{"formula": "Al(N(CH3)2)3 adsorbed on Al/Sc-terminated Al3Sc(111) precovered with 2.0 acac per nm²", "case": "2.03 nm² cell, acac: acetylacetonate", "xc": "rev-vdW-DF2", "remark": "the layer rearranges into a higher form than its reference, and a lower one may exist", "nearest-neighbour distance from adsorbate Al to surface Al [Å]": 2.70, "nearest-neighbour Al_ads–Sc_surf distance [Å]": 2.98, "nearest-neighbour N_ads–Sc_surf distance [Å]": 2.41, "nearest-neighbour N_ads–Al_surf distance [Å]": 2.07, "maximum Al–N bond distance in the adsorbate [Å]": 1.96, "maximum C–N bond distance in the adsorbate [Å]": 1.49}
{"formula": "hexagonal AlTi2N", "sg": "P6_3/mmc", "case": "chlorine interstitial defect (Cl_i), lowest-energy site, Cl coordinated by 2 Ti and 3 Al", "xc": "r²SCAN", "nearest Cl–Ti separation [Å]": 2.27, "nearest Cl–Al separation [Å]": 2.31, "distance from Cl to the nearest ideal Al lattice site [Å]": 1.72}